First-principles data

We ran v2-sregTM on the (001) surface of CrB-type YSi (space group Cmcm) (11.4 Å film) and found that its E_vac − EF is 3.22 eV.

We ran PBEsol on an iron atom occupying a ruthenium lattice site (FeRu) in SrRu2GeAs (space group I4mm, No. 107) (1/10 substitution) and found that its mean density of states in a window of roughly ±0.4 eV centred on EF is 0.542 states/eV per atom.